Computed values

| crystal | case | theory | remark | activation energy for long-range migration out of the deepest trap site, charge +1 [eV] |
|---|---|---|---|---|
| interstitial H in amorphous In-Ti oxide (In:Ti = 5:1) | mean over samples | DD-PBE0 | a learned potential made the glass; the activation energy is too high, to judge by measurements on In-Ga-Zn oxides | 1.37 |